Computed values

Calculations on the etch step (*Si)SiI3 + HI(g) → *SiH + SiI4(g) (HI breaking the last Si-Si back bond; once the site has reacted with 2 HI) on Si(111) with a single hydrogen atom chemisorbed on each first-layer silicon atom (1.15 nm² cell) with r2SCAN+rVV10 (remark: not checked against measurements) yield a ΔE_ads prior to reaction (< 0 when bound) of -0.24 eV and a ΔE_rxn (separated reactants → separated products, best site found) of -1.30 eV.
With RPBE//r2SCAN+rVV10, we obtain for the reaction AlCl3(g) → AlCl2* + Cl* (dissociative adsorption; AlCl2 goes to the Ge rest atom and Cl to the Ge adatom) at an adatom and the nearest rest atom (bare Ge and bare Ge) on clean Ge(111)-2×2 with adatoms (1.66 nm² cell) (remark: not checked against measurements) an adsorption energy of the reactant before it reacts (negative values mean binding) of -0.71 eV and a ΔE_rxn from the separated reactants to the product of -0.03 eV.